Calculated properties

crystal & symmetry & theory & result \\
\hline
Rb$_3$PO$_3$S & R3c & HSE06 & computed direct band gap 4.67 eV; computed band gap including spin-orbit coupling 4.66 eV \\
PbGaTeO$_6$ & P-31c & r²SCAN & average Bader charge of Pb 1.82 e; average Bader charge of Ga 2.02 e; average Bader charge of Te 3.40 e; average Bader charge of O -1.21 e \\
BaSr$_8$ & I4/mmm & r²SCAN & volume 58.5 Å³/atom \\
KLiPbO2 & C2/m & r2SCAN with spin–orbit coupling & valence-band spin splitting Δ$_v$ 0.00 meV; coefficient α of the SOC-induced valence-band spin splitting 0.00 eV Å; conduction band spin-splitting energy 0.00 meV; conduction-band spin-splitting constant α 0.00 eV Å \\